DFT results

When a missing oxygen atom in Rb2Li14Pb3O14 (Immm, #71) (Wyckoff position 8m at (0.29, 0, 0.25), chemical-potential limit giving the lowest defect formation energy) is calculated with r2SCAN with HSE06 band edges (remark: further charges may be stable), the formation energy with the Fermi level at midgap is 1.53 eV. When an aluminum–silicon defect pair (Al_Hf–Si_Hf) in baddeleyite-type HfO2 is calculated with DFT-HSE06 (remark: the host may rearrange around Al_Hf–Si_Hf(+1)), the pair binding energy for (Al_Hf–Si_Hf)^{+} from Al_Hf^{0} + Si_Hf^{+} (energy released on pairing) is 0.89 eV. When the (101) surface of scheelite-type HfSiO4 (I41/a) (ending in O over Si, O, O and HfO, from the bulk band edges) is calculated with DFT-r2SCAN, the EA is 3.00 eV. When the (001) surface of YBiO4 (P2/c, #13) (terminated by a half layer of O, with a half layer of O, O and YBi beneath) is calculated with DFT-r2SCAN, the height of occupied surface states above the valence-band maximum (VBM) is 0.12 eV and the directionally averaged tensile surface stress is 1.1 N/m.